Computed values

compound & symmetry & functional & net spin moment [μ_B/atom] \\
\hline
TiVCrC & P4/nmm & r²SCAN & 0.00 \\
K₂Na₃B₃ & P-3m1 & r²SCAN & 0.00 \\
α-Al₂S₃ & P6₁ & r²SCAN & 0.00 \\
rutile-type VF₂ & - & r²SCAN+U+rVV10 & 0.00 \\